Calculated properties

an isolated pair of neutral K and Zn atoms, lowest electronic state found, head-on collision, by centre-of-mass energy
functional: scalar-relativistic LDA
remark: not checked against measurements
distance of closest approach (at 1 eV): 2.353 Å
distance of closest approach (at 3 eV): 1.990 Å
distance of closest approach (at 10 eV): 1.563 Å
distance of closest approach (at 30 eV): 1.255 Å
distance of closest approach (at 100 eV): 0.956 Å
distance of closest approach (at 300 eV): 0.715 Å

isolated system of one neutral titanium atom and one neutral niobium atom, lowest electronic state found, head-on collision, by centre-of-mass energy
functional: scalar-relativistic LDA
remark: not checked against measurements
distance of closest approach (at 1000 eV): 0.575 Å
distance of closest approach (at 3000 eV): 0.3957 Å

isolated system of one neutral yttrium atom and one neutral iodine atom, lowest electronic state found, head-on collision, by centre-of-mass energy
functional: scalar-relativistic CCSD(T)
remark: not checked against measurements; less sure, as one determinant describes the pair poorly
distance of closest approach (at 100 eV): 1.264 Å

an isolated pair of neutral Mg and Cd atoms, lowest electronic state found, head-on collision, by centre-of-mass energy
functional: scalar-relativistic Hartree-Fock
remark: not checked against measurements
distance of closest approach (at 1 eV): 2.537 Å
distance of closest approach (at 3 eV): 2.101 Å
distance of closest approach (at 10 eV): 1.633 Å
distance of closest approach (at 30 eV): 1.301 Å
distance of closest approach (at 100 eV): 1.010 Å
distance of closest approach (at 300 eV): 0.759 Å

an isolated pair of neutral Ti and Te atoms, lowest electronic state found, head-on collision, by centre-of-mass energy
functional: scalar-relativistic Hartree-Fock
remark: not checked against measurements
distance of closest approach (at 1 eV): 2.066 Å
distance of closest approach (at 3 eV): 1.973 Å
distance of closest approach (at 10 eV): 1.744 Å
distance of closest approach (at 30 eV): 1.471 Å
distance of closest approach (at 100 eV): 1.152 Å
distance of closest approach (at 300 eV): 0.869 Å

isolated system of one neutral zirconium atom and one neutral ruthenium atom, lowest electronic state found, head-on collision, by centre-of-mass energy
functional: scalar-relativistic CCSD(T)
remark: not checked against measurements; less sure, as one determinant describes the pair poorly
distance of closest approach (at 1 eV): 1.584 Å
distance of closest approach (at 3 eV): 1.548 Å
distance of closest approach (at 10 eV): 1.458 Å
distance of closest approach (at 30 eV): 1.316 Å
distance of closest approach (at 100 eV): 1.109 Å
distance of closest approach (at 3000 eV): 0.4753 Å

isolated system of one neutral phosphorus atom and one neutral thallium atom, lowest electronic state found, head-on collision, by centre-of-mass energy
functional: scalar-relativistic LDA
remark: not checked against measurements
distance of closest approach (at 300 eV): 0.836 Å
distance of closest approach (at 1000 eV): 0.597 Å
distance of closest approach (at 3000 eV): 0.4171 Å

isolated system of one neutral carbon atom and one neutral titanium atom, lowest electronic state found, head-on collision, by centre-of-mass energy
functional: scalar-relativistic ωB97M-V
remark: not checked against measurements
distance of closest approach (at 1 eV): 1.226 Å
distance of closest approach (at 3 eV): 1.175 Å
distance of closest approach (at 10 eV): 1.062 Å
distance of closest approach (at 30 eV): 0.910 Å
distance of closest approach (at 100 eV): 0.711 Å
distance of closest approach (at 300 eV): 0.523 Å

an isolated pair of neutral H and P atoms, lowest electronic state found, head-on collision, by centre-of-mass energy
functional: scalar-relativistic CCSD(T)
remark: not checked against measurements
distance of closest approach (at 1 eV): 0.993 Å
distance of closest approach (at 3 eV): 0.932 Å
distance of closest approach (at 10 eV): 0.802 Å
distance of closest approach (at 30 eV): 0.628 Å
distance of closest approach (at 100 eV): 0.4014 Å
distance of closest approach (at 300 eV): 0.228 Å

isolated system of one neutral beryllium atom and one neutral potassium atom, lowest electronic state found, head-on collision, by centre-of-mass energy
functional: scalar-relativistic MP2
remark: not checked against measurements
distance of closest approach (at 1 eV): 2.387 Å
distance of closest approach (at 3 eV): 1.886 Å
distance of closest approach (at 10 eV): 1.335 Å
distance of closest approach (at 30 eV): 1.009 Å
distance of closest approach (at 100 eV): 0.708 Å
distance of closest approach (at 300 eV): 0.4576 Å

isolated system of one neutral helium atom and one neutral lanthanum atom, lowest electronic state found, head-on collision, by centre-of-mass energy
functional: scalar-relativistic r²SCAN
remark: not checked against measurements
distance of closest approach (at 300 eV): 0.4856 Å
distance of closest approach (at 1000 eV): 0.295 Å
distance of closest approach (at 3000 eV): 0.1726 Å

an isolated pair of neutral Zn and Re atoms, lowest electronic state found, head-on collision, by centre-of-mass energy
functional: scalar-relativistic LDA
remark: not checked against measurements
distance of closest approach (at 300 eV): 0.873 Å
distance of closest approach (at 1000 eV): 0.656 Å
distance of closest approach (at 3000 eV): 0.4821 Å

isolated system of one neutral cobalt atom and one neutral rubidium atom, lowest electronic state found, head-on collision, by centre-of-mass energy
functional: scalar-relativistic CCSD(T)
remark: not checked against measurements
distance of closest approach (at 1000 eV): 0.582 Å
distance of closest approach (at 3000 eV): 0.4039 Å

an isolated pair of neutral Cs and W atoms, lowest electronic state found, head-on collision, by centre-of-mass energy
functional: scalar-relativistic PBE0
remark: not checked against measurements; lacks spin-orbit coupling, which matters here
distance of closest approach (at 1 eV): 2.335 Å
distance of closest approach (at 3 eV): 2.134 Å
distance of closest approach (at 10 eV): 1.857 Å
distance of closest approach (at 30 eV): 1.587 Å
distance of closest approach (at 100 eV): 1.285 Å

isolated system of one neutral titanium atom and one neutral iodine atom, lowest electronic state found, head-on collision, by centre-of-mass energy
functional: scalar-relativistic CCSD(T)
remark: not checked against measurements; less sure, as one determinant describes the pair poorly
distance of closest approach (at 1 eV): 1.980 Å
distance of closest approach (at 3 eV): 1.888 Å
distance of closest approach (at 10 eV): 1.700 Å

isolated system of one neutral nitrogen atom and one neutral mercury atom, lowest electronic state found, head-on collision, by centre-of-mass energy
functional: scalar-relativistic LDA
remark: not checked against measurements
distance of closest approach (at 1000 eV): 0.4788 Å
distance of closest approach (at 3000 eV): 0.3205 Å

isolated system of one neutral nitrogen atom and one neutral tantalum atom, lowest electronic state found, head-on collision, by centre-of-mass energy
functional: scalar-relativistic PBE0
remark: not checked against measurements
distance of closest approach (at 300 eV): 0.657 Å
distance of closest approach (at 1000 eV): 0.4572 Å
distance of closest approach (at 3000 eV): 0.308 Å

an isolated pair of neutral Ar and Mn atoms, lowest electronic state found, head-on collision, by centre-of-mass energy
functional: scalar-relativistic ωB97M-V
remark: not checked against measurements
distance of closest approach (at 1 eV): 2.331 Å
distance of closest approach (at 3 eV): 1.907 Å
distance of closest approach (at 10 eV): 1.546 Å
distance of closest approach (at 30 eV): 1.237 Å
distance of closest approach (at 100 eV): 0.924 Å
distance of closest approach (at 300 eV): 0.700 Å

isolated system of one neutral indium atom and one neutral lead atom, lowest electronic state found, head-on collision, by centre-of-mass energy
functional: scalar-relativistic Hartree-Fock
remark: not checked against measurements; lacks spin-orbit coupling, which matters here
distance of closest approach (at 1 eV): 2.282 Å
distance of closest approach (at 3 eV): 2.126 Å
distance of closest approach (at 10 eV): 1.863 Å
distance of closest approach (at 30 eV): 1.586 Å
distance of closest approach (at 100 eV): 1.295 Å

isolated system of one neutral nickel atom and one neutral platinum atom, lowest electronic state found, head-on collision, by centre-of-mass energy
functional: scalar-relativistic MP2
remark: not checked against measurements; lacks spin-orbit coupling, which matters here; less sure, as one determinant describes the pair poorly; far from CCSD(T), as second order isn't enough
distance of closest approach (at 10 eV): 1.509 Å

an isolated pair of neutral In atoms, lowest electronic state found, head-on collision, by centre-of-mass energy
functional: scalar-relativistic MP2
remark: not checked against measurements
distance of closest approach (at 1 eV): 2.117 Å
distance of closest approach (at 3 eV): 1.980 Å
distance of closest approach (at 10 eV): 1.753 Å
distance of closest approach (at 30 eV): 1.508 Å
distance of closest approach (at 100 eV): 1.235 Å
distance of closest approach (at 300 eV): 0.982 Å

an isolated pair of neutral Na and Al atoms, lowest electronic state found, head-on collision, by centre-of-mass energy
functional: scalar-relativistic MP2
remark: not checked against measurements
distance of closest approach (at 1 eV): 2.115 Å
distance of closest approach (at 3 eV): 1.813 Å
distance of closest approach (at 10 eV): 1.372 Å
distance of closest approach (at 30 eV): 1.048 Å
distance of closest approach (at 100 eV): 0.787 Å
distance of closest approach (at 300 eV): 0.569 Å

isolated system of one neutral carbon atom and one neutral rubidium atom, lowest electronic state found, head-on collision, by centre-of-mass energy
functional: scalar-relativistic PBE0
remark: not checked against measurements
distance of closest approach (at 1000 eV): 0.3898 Å
distance of closest approach (at 3000 eV): 0.2416 Å

isolated system of one neutral zirconium atom and one neutral silver atom, lowest electronic state found, head-on collision, by centre-of-mass energy
functional: scalar-relativistic CCSD(T)
remark: not checked against measurements
distance of closest approach (at 1 eV): 2.071 Å
distance of closest approach (at 3 eV): 1.927 Å
distance of closest approach (at 10 eV): 1.686 Å
distance of closest approach (at 30 eV): 1.434 Å
distance of closest approach (at 100 eV): 1.155 Å
distance of closest approach (at 300 eV): 0.919 Å